First-principles data

Task: estimate the HSE06 on r2SCAN geometries result for an In atom (neighbours O at 2.06, 2.07, 2.14, 2.14 and 2.20 Å; nearest metal Zn at 2.94 Å; 4.93 Å from the defect) at an O vacancy (charge +1; the missing O was bonded to 1 In and 3 Zn; nearest metals In at 1.8 Å, Zn at 2.2 Å, Zn at 2.4 Å, Zn at 2.5 Å and Ga at 3.5 Å) in amorphous InGaZnO4 (cooled at 270 K/ps) (remark: a learned potential made the glass; it may ionize in a larger cell; this form is never the stable one in HSE06).
Answer: s-projected atomic spin population (PAW sphere) 0.003 electrons, np↑ − np↓ within the atomic PAW sphere 0.001 electrons and on-site d spin population (PAW sphere) 0.001 electrons